DFT results

* Sc6Ru5Ge (No. 71): r²SCAN absorption of a small sphere in water (400 to 700 nm) 15 μm²/μm³, absorption of a small sphere in water (700 to 1350 nm) 6.4 μm²/μm³
* C11b FeAl2: r²SCAN log moment slope with log volume 6.80, hydrostatic bulk modulus 125 GPa